Formula  Symmetry  Theory  Result
SnTl4Te3  I4/mcm  r²SCAN+rVV10 shifted to the HSE06 gap  RI (long-wavelength limit) 4.85; electronic part of the relative permittivity (ε_el) 23.5; RI at 589 nm 5.71; long-wavelength birefringence 0.347; birefringence Δn at 589 nm 0.458; lowest photon energy with direct absorption coefficient α_dir ≥ 1 μm⁻¹ 0.69 eV
PaK3O4  Cmmm  r²SCAN shifted to the HSE06 gap  RI (long-wavelength limit) 1.75; electronic part of the relative permittivity (ε_el) 3.07; RI at 589 nm 1.78; long-wavelength birefringence 0.118; birefringence Δn at 589 nm 0.125; Abbe number (ν_d) 40